r2SCAN ΔSCF on r2SCAN+rVV10 geometries run on pristine W(110), surface W atom (bonded to 10 W, and to Cl and Ti of the adsorbate; 0.1 Å above the adsorbate-free surface's top heavy atom; one of 2 alike) beside the adsorbed product of the step TiCl3* → TiCl2* + Cl* (earlier: TiCl4 dissociates at its bond to Cl), surface coverage 0.88 nm⁻² (remark: its lab check passed, but had no case like this; the product may have lower forms) finished: core-level W 4f7/2 binding energy (from the Fermi level, calibrated to one measured line) = 31.34 eV, core-level W 4f7/2 binding-energy shift (relative to the substrate's own line) = -0.05 eV, initial-state part of the W 4f7/2 shift (relative to the substrate's own line) = 0.09 eV, final-state (screening) part of the W 4f7/2 shift (relative to the substrate's own line) = -0.14 eV